With DFT (r2SCAN), we obtain for BaPt2CuAgAu (Pma2) (2 + 2 superlattice) an avg. distance from Ag to its 8 NNs of 2.819 Å.